S8 Ti1 V3 [Immm] | GGA-PBEsol (remark: doubtful: the cell and its end members may not have kept one structure) | mixing energy relative to TiS2 and VS2 in the P42/mnm structure 10.55 meV per atom